Calculated properties

aqueous reaction HF + H10Si5 (SMILES [SiH2]1[SiH2][SiH2][SiH2][SiH2]1) → SiH2F(SiH2SiH2SiH2SiH3), 1 M in pure H2O, no dissociation, no explicit solvent waters
functional: ωB97M-V/SMD//B3LYP-D4
remark: checked against only a few measurements; the continuum hydrates HF too weakly
Gibbs free energy of reaction at 25 °C: -85.5 kJ mol⁻¹
reaction energy (electronic, no ZPE or thermal corrections): -115.8 kJ mol⁻¹

the gas-phase reaction Zr(OMe)3(OiPr) → ZrH(OMe)3 + Me2CO
functional: ωB97M(2)//ωB97M-V
remark: not checked against measurements; the saddle lies below the separated products
ΔH‡ (298 K), one step: 184.6 kJ mol⁻¹

B2H6(ads) on β-Si3N4(0001), surface termination 6.0 OH/nm² + 6.0 NH/nm², undissociated, 0.67 molecules/nm²
functional: HSE06-D3//r²SCAN+rVV10
remark: not checked against measurements; the surface is metastable, as it has a lower form
adsorbate binding energy E_b (more negative = stronger binding): -0.31 eV

bare NiSi(010) slab (Miller indices referred to the Pnma cell with b shortest), etch step CHF3(g) → CHF2 (on 1 Si) + F (on 1 Si) (CHF3 breaking its C-F bond), 1.13 nm² surface cell
functional: RPBE//r²SCAN+rVV10
remark: not checked against measurements; the surface is metastable, as it has a lower form
adsorption energy of the unreacted molecule (negative = exothermic): 0.16 eV
reaction energy from the separated reactants to the product: -1.61 eV

gas-phase dissociative ionization e⁻ + Rh(C5Me5)(CO)2 → Rh(CO)2 + C5Me5⁺ + 2 e⁻
functional: B2GP-PLYP-D3(BJ)//ωB97X-D3(BJ)
remark: not checked against measurements
thermochemical threshold E_th(0 K): 10.90 eV

MoSi2 (space group I4/mmm, tetragonal), O atoms randomly occupying interstitial sites, c = 5.8/100 per lattice site
functional: GGA-PBEsol
shortest O–O distance: 2.25 angstrom
smallest separation between any oxygen atom and its nearest molybdenum neighbour: 2.02 angstrom
smallest separation between any oxygen atom and its nearest silicon neighbour: 1.64 angstrom
shortest Mo–Mo distance: 2.85 angstrom
smallest separation between any molybdenum atom and its nearest silicon neighbour: 2.41 angstrom
shortest Si–Si distance: 2.28 angstrom

water attack on a SiF3-CH2CH2SiH3 cluster representing SiC or SiCO with Si–C bond rupture in aqueous medium, neat H₂O, associative path, 3 added explicit H₂O
functional: ωB97M-V/C-PCM//B3LYP-D4
remark: this method missed its lab check; the change with temperature is unreliable
log10 of the Eyring rate constant per bond (s⁻¹) in pure water at 80 °C: -11.5
log10 of the Eyring rate constant per bond (s⁻¹) in pure water at 160 °C: -8.6

bare C54-TiSi2(001), reaction MoCl5 → MoCl4* + Cl* at a full inhibitor layer of acetylacetone (enol) (bound by Hacac → C5H7O2* + H*; 2.6 per nm²), 1.57 nm² cell, gas at 10 Pa
functional: transition-state theory on r²SCAN+rVV10
remark: not checked against measurements; an unconfirmed saddle; each molecule is taken to wait as the bound ion; the adsorbed precursor is ionized, so this holds only at about one per cell; the inhibitors move aside, over an unknown barrier; the slab has a lower form; with estimated vibrations
E_a(from adsorbed state, 400 °C) in the Arrhenius rate law: 0.16 eV
lg(A/s⁻¹) for the forward reaction of the adsorbed reactant, T = 400 °C: 10.7
log10(k/s⁻¹) from the adsorbed state at 400 °C: 9.5
log10 of the site-normalized forward reaction rate in s⁻¹ at 400 °C, treating the reaction as irreversible: 4.1

zinc-blende SiGe (space group F-43m), vacancy of Si, an ordered alloy, net spin 1 μB at charge +1 and 0 μB at charge 0
functional: r²SCAN
remark: the spin is unsure; from an extrapolated curve; such values missed their lab check
E_rel (q = +1, from the q = 0 geometry): 0.14 eV
Huang–Rhys factor on the q = +1 potential energy surface, starting from the q = 0 structure: 15

a-InZnO (In:Zn = 1:3), O atom (bonded to 3 Zn; 2.72 Å from the defect) at interstitial H (charge +1; as a hydroxyl; nearest metals Zn at 2.3 Å, In at 2.7 Å, Zn at 2.7 Å, Zn at 2.8 Å and In at 2.8 Å)
functional: LAK on r²SCAN geometries
remark: such values missed their lab check; a learned potential made the glass
¹⁷O QCC (C_Q): 3.77 MHz

Ru(0001) precovered with 1/4 ML O in hcp hollow sites (2×2) after adsorption of 7.9 F atoms per nm², reaction HF(g) → F(surface) + 1/2 H2(g), 1.01 nm² surface cell
functional: RPBE//r²SCAN+rVV10
remark: r2SCAN+rVV10 missed its lab check
average reaction energy from zero to this coverage: 0.18 eV

gas-phase reaction Hf(MeCp)2(CH3)2 + SiH3OH → Hf(OSiH3)(MeCp)2(CH3) + CH4, second reactant: a molecular model of a lone silanol, in its smallest model; surface modeled: silica
functional: ωB97X-D3(BJ)
entropy of reaction at 298 K and 1 bar: -27.6 J/(mol K)
ΔZPE_rxn: 2.5 kJ mol⁻¹

boron at a Σ7 (321)[-111] symmetrical tilt grain boundary in body-centered cubic molybdenum, interstitial segregant, 2.69 atoms/nm² of boundary
functional: r²SCAN
remark: the solute changed the boundary's structure
smallest distance between an boron atom and any molybdenum atom: 2.20 angstrom
Bader charge on the boron solute: -1.06 e
expansion normal to the boundary relative to the clean boundary: 0.12 angstrom

F-43m GaAs containing 6.9×10²⁰ cm⁻³ of N_As defects (3.12% of As sites), periodic charge-neutral doping, pristine r2SCAN lattice constants, SOC not included
functional: r²SCAN
remark: the same calculation in HSE06 missed its lab check
computed energy gap change due to doping, between the band edges of host character: -0.529 eV

surface-hydroxylated m-HfO2(-111) (2.3 OH_t and 2.3 OH_br per nm²), O atom (in C5HF6O2; bonded to C, and to Hf of the surface; one of 2 alike) of reacted hexafluoroacetylacetone (enol) (split into C5HF6O2 (on Hf) and H (on O)), surface coverage 0.76 nm⁻²
functional: r²SCAN ΔSCF on r²SCAN+rVV10 geometries
remark: not checked against measurements; other products may be lower
core-level O 1s binding-energy shift (relative to O bonded to C in gaseous Hhfac): -1.68 eV
initial-state part of the O 1s shift (relative to O bonded to C in gaseous Hhfac): -0.33 eV
final-state (screening) part of the O 1s shift (relative to O bonded to C in gaseous Hhfac): -1.35 eV

low quartz (SiO2), complex of F substituting for O and P substituting for Si, charge -2, atom: Si with 3 O at 1.67 to 1.72 Å, 1 F at 1.71 Å and 1 P at 2.44 Å, 1.2 Å from the defect
functional: HSE06 ΔSCF on r²SCAN geometries
remark: such values missed their lab check; the frozen core may make Si's shifts 10 to 20% too large
Si 2p core-level binding energy shift from the defect-free crystal: -2.66 eV